When Si2_ad → 2 Si_ad on Mo(321) is calculated with RPBE//rev-vdW-DF2 (remark: not checked against measurements; an adsorbate's atoms are at most weakly bonded to each other), the ΔE_rxn (species adsorbed separately) is -0.13 eV.
When the reaction F* + HfCl4 → Cl* + HfFCl3 on TiN(111), with a full layer of F in the places of the next N (0.93 nm² cell) is calculated with RPBE//r²SCAN+rVV10 (remark: not checked against measurements), the final-state energy with products adsorbed, relative to reactants at infinite separation is 0.06 eV, the overall energy change of reaction from isolated reactants to isolated products is -0.17 eV and the ΔE_des (gaseous product) is -0.23 eV.
When the reaction O-H* + Ru(EtCp)2 → O-Ru(EtCp)* + EtCpH (Ru(EtCp)2 = bis(ethylcyclopentadienyl)ruthenium) at a full inhibitor layer of (dimethylamino)trimethylsilane (bound by SiMe3(NMe2) + H* → SiC3H9* + C2H7N; 2.8 per nm²) on amorphous SiO2 with 4.1 OH/nm² (1.45 nm² supercell) is calculated with rev-vdW-DF2//r²SCAN+rVV10 (remark: not checked against measurements; one patch of a glass that a learned potential made; the slab has a lower form), the final-state energy with products adsorbed, relative to reactants at infinite separation is 2.91 eV and the overall energy change of reaction from isolated reactants to isolated products is 2.67 eV.
We ran r²SCAN+rVV10//rev-vdW-DF2 on the reaction C2H4* → 2 CH2* on Ru(10-15) (remark: not checked against measurements) and found that its ΔE_rxn (species adsorbed separately) is 0.03 eV.
When the reaction Rh(acac)(cod)* + H* → Rh(cod)* + Hacac* on Rh(111) (Hacac: acetylacetone (enol), acac: acetylacetonate, cod: 1,5-cyclooctadiene) is calculated with optB88-vdW//rev-vdW-DF2 (remark: this method puts whole depositions too far uphill), the ΔE_rxn (species adsorbed separately) is 0.15 eV.
When the reaction SiH3Me → SiH2Me* + H* (SiH3Me = methylsilane) on bare Ge(100) in the p(2×2) buckled-dimer reconstruction (1.28 nm² supercell) is calculated with optB88-vdW//r²SCAN+rVV10 (remark: not checked against measurements), the final-state energy with products adsorbed, relative to reactants at infinite separation is -1.27 eV.
When the reaction AlH3(N(CH3)3)* → AlH2(N(CH3)3)* + H* on Co(0001) is calculated with RPBE//rev-vdW-DF2 (remark: this method puts whole depositions too far uphill), the ΔE_rxn (species adsorbed separately) is -0.14 eV.
When the dissociation of Mo(NH3)Br4* into MoBr4* and NH3* on Mo/N-terminated β-Mo2N(001) is calculated with optB88-vdW//rev-vdW-DF2 (remark: this method puts whole depositions too far uphill; the program warned about an electronic state), the ΔE_rxn (species adsorbed separately) is -0.52 eV.
When the decomposition of SiH3SiH2SiH2* to SiH2SiH2* + SiH3* on the Si-terminated (10-11) facet of hexagonal-phase MoSi2 is calculated with rev-vdW-DF2 (remark: not checked against measurements; a bond is so stretched that an adsorbate may be little more than its pieces), the ΔE_rxn (species adsorbed separately) is -0.94 eV.
When the reaction O-H* + Ru(PhEt)(Et-chd) → O-Ru(PhEt)(Et-chd·H)* (Ru(PhEt)(Et-chd) = (1-ethyl-1,4-cyclohexadiene)(ethylbenzene)ruthenium) on (0001) surface of β-Si3N4 with 6.0 OH and 6.0 NH groups per square nanometre (1.50 nm² supercell) is calculated with r²SCAN+rVV10 (remark: not checked against measurements; the slab has a lower form), the final-state energy with products adsorbed, relative to reactants at infinite separation is -0.43 eV.
When the reaction Hf(NMe2)4 → HfC8H24N4(H)* (in which the surface's O-H bond parts, with what it took from the surface in brackets; Hf(NMe2)4 = tetrakis(dimethylamido)hafnium) at a full inhibitor layer of benzenethiol (bound by PhSH + OH* → C6H5S* + H2O; 4.2 per nm²) on amorphous HfO2 with 6.7 OH/nm² (1.19 nm² supercell) is calculated with ωB97M-V//r²SCAN+rVV10 (remark: not checked against measurements; a product has no bond to the surface, and might desorb; one patch of a glass that a learned potential made; other bonds change too), the final-state energy with products adsorbed, relative to reactants at infinite separation is -0.26 eV.
When the surface reaction CH3C(N)(O)N_ads → CH3C(N)N_ads + O_ads on single-crystal Cu(111) is calculated with RPBE//rev-vdW-DF2 (remark: not checked against measurements), the ΔE_rxn (species adsorbed separately) is -1.21 eV.